phosphorus atom replacing sulfur in a free-standing 2H-MoS2 monolayer by hybrid DFT (HSE06) (remark: a lower bound, as the guest's own compounds aren't counted; not checked against measurements) -> E_f(q=0) under Mo-rich conditions with black P as the P reference 0.62 eV, E_f(q=0) under S-rich conditions with black P as the P reference 2.08 eV
reaction TiI* + H* → Ti* + HI* on Si-terminated TiSi(210) (axes b < c < a) by r2SCAN+rVV10//rev-vdW-DF2 (remark: this method puts whole depositions too far uphill) -> reaction energy at infinite separation of the adsorbed species 2.35 eV